Relaxed structures from a DFT study of interstitial H near the interface of SiO2 on Si(001) (model 2)

They can include metastable forms and reference structures, such as a clean host or a free molecule. Learned potentials proposed many of the starting structures, and made any amorphous part.

A periodic cell (H13O168Si334, charge -1), relaxed in HSE06:
515
Lattice="12.1738 12.1738 0 -12.1738 12.1738 0 0.0833 -0.0539 29.9199" pbc="T T T"
H -0.086 8.156 0.071
H -0.068 20.335 0.07
Si -3.132 6.947 0.248
Si -3.12 19.118 0.223
Si -5.147 10.747 0.561
Si 7.029 10.744 0.558
Si 4.106 5.252 0.682
O -4.346 7.927 0.707
O 7.841 7.925 0.686
Si 4.094 17.428 0.69
Si -11.241 12.581 0.838
Si 0.931 12.576 0.829
O -3.571 17.744 0.944
O -3.583 5.571 0.962
Si -2.123 3.011 1.117
O 3.877 6.799 1.084
Si -1.033 7.751 1.121
Si -2.129 15.182 1.112
O 3.883 18.977 1.092
Si -1.026 19.925 1.109
Si 0.009 4.103 1.248
O -10.13 11.431 1.173
O 2.042 11.427 1.169
H -8.652 13.404 1.171
H 3.531 13.399 1.158
Si -7.265 13.932 1.249
Si 4.917 13.929 1.243
Si 0.003 16.272 1.24
Si -1.264 11.639 1.283
Si 10.91 11.642 1.284
O 2.981 9.101 1.906
O 2.984 21.279 1.908
Si 7.312 8.841 1.958
Si -4.869 8.851 1.973
Si -6.023 12.228 2.232
Si 6.153 12.224 2.231
Si 1.127 2.339 2.31
Si -3.444 4.59 2.264
Si 1.125 14.51 2.302
Si -3.443 16.769 2.253
Si 3.539 7.654 2.432
Si -7.435 15.937 2.383
Si 4.737 15.932 2.381
Si 3.539 19.832 2.438
Si -0.132 6.072 2.491
Si -1.183 9.654 2.49
Si -9.662 10.567 2.477
Si 2.512 10.564 2.474
Si -2.255 13.322 2.499
Si 9.921 13.323 2.502
Si -0.132 18.244 2.483
Si -1.183 21.826 2.483
Si -6.593 8.014 3.531
Si 5.585 8.007 3.521
Si -3.147 9.199 3.64
Si 9.028 9.192 3.633
Si -7.82 11.502 3.628
Si 4.354 11.498 3.625
Si 6.731 16.448 3.554
Si -5.439 16.452 3.551
Si 2.954 3.011 3.688
Si 1.79 6.682 3.718
Si -4.245 12.841 3.653
Si 7.93 12.837 3.652
Si 2.951 15.179 3.682
Si 1.787 18.855 3.715
Si -1.908 5.465 3.846
Si 0.634 10.225 3.845
Si -1.908 17.638 3.839
Si 0.631 22.399 3.841
Si -0.528 1.819 3.888
Si -0.529 13.992 3.884
Si -6.05 6.132 4.907
Si 6.126 6.132 4.907
Si -7.241 9.726 5.034
Si 4.937 9.718 5.026
Si -3.687 11.004 5.034
Si 8.489 10.997 5.029
Si -8.497 13.346 4.983
Si 3.674 13.342 4.977
Si -4.868 14.659 5.003
Si 7.303 14.655 5.002
Si 2.387 4.842 5.058
Si -2.542 7.362 5.058
Si 0.043 12.112 5.138
Si 2.384 17.013 5.052
Si -2.543 19.531 5.056
Si 0.045 24.285 5.136
Si -1.204 3.66 5.171
Si 1.219 8.433 5.182
Si -1.206 15.834 5.168
Si 1.214 20.608 5.177
Si 4.287 5.485 6.314
Si 4.282 17.659 6.308
Si -4.326 6.714 6.411
Si -0.679 7.896 6.441
Si -9.081 9.107 6.408
Si 3.102 9.099 6.41
Si -5.476 10.373 6.416
Si 6.701 10.362 6.411
Si -1.844 11.55 6.414
Si 10.334 11.545 6.408
Si -10.283 12.747 6.421
Si 1.891 12.743 6.419
Si -6.69 14.013 6.358
Si 5.48 14.007 6.353
Si -3.067 15.216 6.436
Si 9.107 15.214 6.432
Si -4.325 18.884 6.414
Si -0.68 20.068 6.439
Si 0.614 4.279 6.494
Si 0.613 16.451 6.49
Si 3.679 7.278 7.749
Si -6.085 12.198 7.747
Si 6.089 12.188 7.735
Si -7.294 15.842 7.721
Si 4.874 15.839 7.711
Si 3.666 19.455 7.738
Si 1.25 2.407 7.774
Si -3.676 4.885 7.761
Si -0.034 6.099 7.822
Si -4.905 8.541 7.77
Si 7.275 8.536 7.775
Si -1.243 9.738 7.785
Si -9.698 10.932 7.778
Si 2.481 10.927 7.773
Si -2.442 13.377 7.769
Si 9.738 13.374 7.76
Si 1.246 14.578 7.77
Si -3.679 17.056 7.773
Si -0.038 18.271 7.819
Si -1.24 21.909 7.784
Si -0.592 1.788 9.115
Si 3.065 3.051 9.118
Si 1.831 6.726 9.121
Si -6.73 7.936 9.12
Si 5.461 7.924 9.137
Si -3.076 9.13 9.124
Si 9.106 9.128 9.126
Si 0.619 10.341 9.108
Si -7.892 11.589 9.123
Si 4.289 11.575 9.118
Si -4.262 12.772 9.118
Si 7.918 12.76 9.097
Si -0.592 13.959 9.117
Si 3.063 15.217 9.111
Si -5.494 16.436 9.133
Si 6.681 16.437 9.109
Si 1.825 18.903 9.119
Si 0.615 22.519 9.116
Si -1.86 5.472 9.152
Si -1.86 17.647 9.157
Si -6.099 6.116 10.447
Si 7.284 14.572 10.432
Si 2.433 17.058 10.443
Si -1.23 3.611 10.455
Si 2.446 4.889 10.455
Si 6.095 6.11 10.484
Si -2.456 7.328 10.482
Si 1.228 8.55 10.5
Si -7.319 9.772 10.485
Si 4.87 9.765 10.49
Si -3.658 10.956 10.489
Si 8.525 10.956 10.483
Si 0.02 12.139 10.503
Si 12.191 12.147 10.509
Si -8.514 13.393 10.497
Si 3.666 13.383 10.483
Si -4.899 14.576 10.473
Si -1.236 15.781 10.455
Si -2.452 19.502 10.493
Si 1.217 20.723 10.507
Si 0.603 4.265 11.775
Si 4.266 5.507 11.826
Si -4.296 6.75 11.813
Si -0.632 7.954 11.837
Si -5.498 10.389 11.834
Si 6.7 10.382 11.832
Si 5.494 13.976 11.836
Si -3.06 15.142 11.804
Si 9.107 15.134 11.779
Si 0.595 16.437 11.773
Si 4.261 17.67 11.799
Si -9.143 9.209 11.866
Si 3.044 9.196 11.863
Si -1.811 11.501 11.857
Si 10.361 11.517 11.864
Si 1.861 12.735 11.864
Si -10.323 12.758 11.876
Si -6.707 13.989 11.88
Si -4.267 18.922 11.854
Si -0.635 20.13 11.857
Si -3.726 4.828 13.014
Si 1.245 2.463 13.133
Si -0.048 6.089 13.105
Si 1.247 14.622 13.105
Si 4.896 15.837 13.136
Si -3.676 17.004 13.078
Si -0.06 18.252 13.119
Si 3.67 19.521 13.123
Si 3.699 7.362 13.154
Si -4.841 8.615 13.191
Si 7.336 8.617 13.218
Si 6.034 12.149 13.235
Si -2.465 13.307 13.185
Si 9.71 13.327 13.195
Si -7.289 15.859 13.19
Si -1.191 9.728 13.316
Si 2.459 10.955 13.345
Si -6.163 12.143 13.264
Si -1.197 21.918 13.326
Si -9.754 10.967 13.354
Si -1.958 5.442 14.346
Si -0.588 1.838 14.436
Si 1.794 6.772 14.376
Si -0.571 13.964 14.409
Si 1.787 18.929 14.368
Si 3.053 3.081 14.515
Si -6.673 7.973 14.48
Si 5.501 8.052 14.535
Si 3.082 15.213 14.456
Si 6.727 16.433 14.493
Si -5.431 16.46 14.521
Si -1.905 17.596 14.453
Si -4.306 12.692 14.57
Si 7.878 12.692 14.571
Si -3.056 9.165 14.673
Si 9.126 9.192 14.695
Si 4.317 11.473 14.733
Si 0.619 10.344 14.753
Si -7.931 11.535 14.766
Si 0.591 22.555 14.779
Si 2.545 17.154 15.644
Si -1.26 3.672 15.701
Si 2.486 5.016 15.716
Si -1.199 15.753 15.747
Si -5.837 6.204 15.761
Si -2.803 7.094 15.791
Si -4.763 14.613 15.824
Si 7.393 14.608 15.821
Si -5.815 18.427 15.764
Si -2.772 19.301 15.839
Si 3.673 13.449 15.895
Si -0.035 0.205 16.017
Si 1.084 8.345 15.984
Si -0.005 12.318 15.966
Si -8.526 13.51 15.983
Si 1.142 20.536 15.971
Si -7.335 9.572 16.094
Si -3.704 10.976 16.12
Si 4.699 9.559 16.176
Si 8.48 11.007 16.16
O -4.326 6.646 16.378
O -4.298 18.844 16.402
Si 0.379 4.893 16.825
Si 0.625 16.625 16.904
Si 4.26 6.022 16.979
Si -0.695 7.044 16.972
Si 4.219 18.218 16.972
Si 9.34 14.819 17.142
Si -0.696 19.433 17.11
Si -2.056 12.407 17.174
Si 10.093 12.497 17.236
Si -6.582 14.163 17.188
Si 5.546 14.16 17.154
Si -2.805 14.726 17.152
Si 1.816 13.087 17.298
Si 3.199 20.39 17.272
Si -10.424 13.208 17.357
Si -5.455 9.969 17.522
Si 6.693 9.979 17.468
O -0.048 17.993 17.521
Si 2.775 7.753 17.606
O 5.338 15.545 17.983
O -6.731 15.513 18.077
H 1.846 6.678 18.188
H 2.194 11.965 18.192
O -6.158 13.006 18.239
O 0.502 4.155 18.29
H -10.061 12.094 18.267
O 5.922 13.046 18.262
Si 1.5 15.167 18.475
O -3.063 3.416 18.599
Si 4.359 4.408 18.629
O -0.849 7.404 18.573
O -3.007 15.448 18.633
Si 4.296 16.592 18.634
O -0.845 20.118 18.562
Si 1.513 2.984 18.765
O -1.648 9.916 18.758
O 3.001 3.58 18.921
O 2.999 20.652 18.889
O 3.084 8.569 19.014
Si -6.215 11.599 19.01
Si 6.012 11.608 18.983
O 2.931 15.786 18.972
O 10.118 10.164 19.062
Si -1.533 11.467 19.226
Si -4.864 8.426 19.324
Si 7.258 8.465 19.317
O -3.295 7.971 19.37
Si -1.746 8.441 19.406
Si 10.545 11.684 19.382
O -5.848 7.122 19.467
O 6.297 7.144 19.486
O -3.35 20.141 19.451
Si -1.887 20.821 19.543
O -7.712 11.417 19.616
O 4.567 11.306 19.66
O -0.036 11.769 19.799
O 0.577 15.099 19.806
O -0.075 23.98 19.871
O 4.91 4.958 20.046
O 4.914 17.119 20.032
O 0.972 2.651 20.243
Si -3.139 3.195 20.202
O 7.083 11.737 20.199
Si -3.19 15.232 20.227
O -5.208 11.627 20.279
O -2.57 11.754 20.444
H 6.982 9.27 20.53
O -4.103 13.936 20.486
O 8.035 14.146 20.509
Si 2.973 20.473 20.5
Si 5.451 6.356 20.634
Si 3.018 8.303 20.608
H -5.11 9.208 20.554
Si 5.445 18.527 20.607
O -1.65 2.83 20.717
O 9.66 12.133 20.665
O 2.383 12.143 20.837
O -1.091 8.57 20.87
O -9.857 12.202 20.93
O -1.767 14.924 20.91
O -3.747 4.452 21.038
Si 3.714 11.226 21.015
Si -8.531 11.268 20.998
Si -3.969 12.396 20.951
Si 8.154 12.616 21.003
O -3.867 16.499 20.976
O 4.143 19.437 20.974
O 1.489 20.043 20.984
O -1.159 20.822 20.978
O 4.17 7.251 21.077
O 1.536 7.838 21.062
O -8.908 9.718 21.194
Si 0.801 12.081 21.155
Si -0.19 14.887 21.195
O 3.304 9.706 21.343
Si -11.442 12.086 21.257
Si -0.186 2.639 21.356
Si 0.068 7.842 21.729
Si 0.048 20.049 21.728
O -0.428 6.308 21.833
O 0.274 13.465 21.795
O -0.441 18.513 21.801
O -5.775 5.949 21.864
O -5.761 18.103 21.877
O 0.058 1.178 22.017
O 0.593 10.918 22.228
O -7.6 11.681 22.247
O 4.616 11.725 22.252
O 0.131 16 22.3
Si -4.784 16.868 22.27
Si 7.423 16.929 22.289
O 0.62 23.013 22.25
H -4.033 12.267 22.408
H 7.931 12.491 22.445
O -0.002 3.766 22.476
O -5.586 15.526 22.718
O 6.638 15.57 22.722
Si -0.183 5.261 23.021
Si -0.156 17.435 22.952
O 0.066 8.597 23.175
O 0.103 20.729 23.211
Si 0.034 10.178 23.529
O -3.913 5.205 23.608
O -3.901 17.305 23.562
Si 0.041 22.311 23.564
O 1.155 17.931 23.733
O 1.16 5.745 23.752
O -1.464 10.733 23.803
O 10.717 10.701 23.811
Si -7.565 12.157 23.78
Si 4.633 12.187 23.788
O -7.202 13.722 23.773
O 5.005 13.75 23.769
O -1.35 17.45 24.023
O -1.364 5.376 24.102
Si -6.049 14.791 24.082
Si 6.153 14.823 24.076
O -9.02 11.89 24.433
O 3.173 11.917 24.43
O -6.453 11.384 24.644
Si -2.734 16.931 24.623
Si -2.744 4.803 24.658
O 5.73 11.405 24.664
O -2.58 3.192 24.764
O 0.989 10.483 24.808
O -3.963 10.619 24.807
O 8.219 10.639 24.802
O -4.821 14.022 24.821
O 7.372 14.054 24.829
O -2.587 15.325 24.783
O 5.61 6.357 24.95
O 0.977 22.634 24.852
O 3.249 5.196 25.037
O -5.85 8.872 24.99
O 6.338 8.88 24.977
Si -2.441 11.076 25.042
Si 9.741 11.091 25.036
O 5.515 15.936 25.046
O 3.235 17.37 25.028
O 5.587 18.542 24.958
O -6.665 15.915 25.053
Si 1.669 5.385 25.223
O 9.688 12.711 25.215
Si 1.653 17.566 25.207
O -2.506 12.689 25.251
Si -5.444 10.382 25.378
Si 6.741 10.39 25.377
Si 8.872 14.094 25.447
Si 4.765 5.088 25.489
Si -9.794 10.959 25.491
Si 2.386 10.974 25.469
Si -3.331 14.068 25.461
Si 4.749 17.266 25.488
O 0.974 16.15 25.648
O 0.993 3.968 25.66
Si -6.145 7.593 25.908
Si 6.044 7.596 25.889
O -8.872 9.697 25.905
O 3.3 9.707 25.889
O -3 5.453 26.119
O -2.988 17.629 26.067
O 1.297 6.61 26.219
O -1.855 10.162 26.237
O 1.285 18.791 26.205
O 10.314 10.196 26.25
O -9.271 14.588 26.629
O 2.899 14.603 26.584
O -4.811 19.399 26.743
Si 1.377 2.898 26.818
O -4.828 7.223 26.763
Si 1.373 15.076 26.798
O 0.442 1.552 26.859
O 4.843 7.901 26.923
O -10.051 11.742 26.876
O 2.116 11.748 26.858
O 0.437 13.732 26.852
O -7.339 7.896 26.951
O -5.511 10.541 27.007
O 6.681 10.533 27.007
O -3.424 14.369 27.043
O 8.8 14.382 27.032
O 4.766 5.142 27.104
O 4.745 17.313 27.104
H -8.548 14.835 27.211
H 3.617 14.808 27.188
Si -3.921 6.014 27.319
Si -8.456 8.989 27.307
Si 3.726 8.995 27.286
Si -3.898 18.186 27.285
O -0.151 8.497 27.515
O -0.162 20.673 27.506
Si 1.096 7.426 27.603
Si -1.046 9.864 27.589
Si 1.082 19.599 27.595
Si -1.048 22.047 27.594
Si -11.274 12.393 27.693
Si 0.894 12.394 27.68
O -4.856 16.97 27.786
O 7.296 16.967 27.806
O 2.427 8.295 27.939
O -0.174 11.201 27.868
O 2.412 20.463 27.948
O -0.166 23.373 27.888
O -6.743 15.082 28.105
O 5.407 15.078 28.101
O 1.139 3.685 28.191
O 1.158 15.855 28.18
Si -6.394 16.671 28.163
Si 5.756 16.666 28.165
O -7.761 10.038 28.339
O 4.423 10.04 28.321
O -6.695 12.455 28.299
O 5.489 12.453 28.291
Si -6.352 10.86 28.382
Si 5.832 10.857 28.375
O -2.885 12.321 28.533
O 9.29 12.327 28.533
O -3.032 18.758 28.534
O -3.052 6.591 28.561
Si -3.311 13.88 28.561
Si 8.877 13.891 28.551
O 0.918 6.279 28.749
O 0.896 18.446 28.733
O -2.169 9.783 28.777
O -2.17 21.96 28.782
Si -6.326 13.835 29.066
Si 5.852 13.835 29.056
O -10.893 12.897 29.187
O 1.277 12.888 29.177
Si 1.3 4.794 29.33
O -4.733 13.964 29.316
O 7.445 13.985 29.285
Si 1.29 16.966 29.321
O -2.319 2.652 29.43
O -2.326 14.823 29.425
Si -2.778 11.084 29.609
Si 9.395 11.09 29.609
O -6.699 17.298 29.61
O 5.455 17.294 29.611
O 2.866 4.734 29.791
O 2.848 16.923 29.804
